Computed values

| Formula | Space group | System | Method | Free-carrier plasma frequency ω_p [eV] |
|---|---|---|---|---|
| Mg3ScSi4 | Pmm2, #25 | - | r2SCAN, from the optical spectrum | 3.65 |
| Lu2Hg9Ge4F24 | P-1 | wavelength: 633, thickness: 10 | r2SCAN+D4, from the optical spectrum | 4.34 |
| In8CuO8 | Fm-3m, #225 | - | r2SCAN, from the optical spectrum | 2.50 |
| Li2Na4GeSbS2 | P4_2/mcm, #132 | - | r2SCAN, from the optical spectrum | 3.57 |
| IrRh2Ni2 | C2/m, #12 | wavelength: 633, thickness: 10 | r2SCAN, from the optical spectrum | 5.73 |